Simulation summary

According to r²SCAN+rVV10, Br6GePb2 (R-3m) has an electron effective mass of 0.50 m₀. At the LDA level, α-molybdic oxide shows an electron effective mass of 0.90 m₀. According to rev-vdW-DF2, CuNCO (P21/m) (-1.5% biaxial strain in the (001) plane) (remark: doubtful: it relaxed to a cell whose proportions differ from the given one's by over 8%) has an electron effective mass of 0.98 m₀. At the AK13 level, Au2Al2SeS3 (C2) (on the lattice of Ag2Al2SeS3) shows an electron effective mass of 0.80 m₀.